DFT results

Crystal, System, Functional, Remark, Classical electron capture barrier at charge +2 from the configuration coordinate diagram [eV], Marcus barrier for electron capture in charge state +2 [eV]
monoclinic HfO2, "point defect C_O, on the O site with 3 Hf neighbours at a mean 2.08 Å, net spin 0 μB at charge +2 and 1 μB at charge +1, in a metastable form at charge +2", r2SCAN, "one charge is never the lowest (negative U); the spin is unsure; a lower electronic state was found; such barriers missed their lab check, and real ones can be far lower", 0.58, 0.48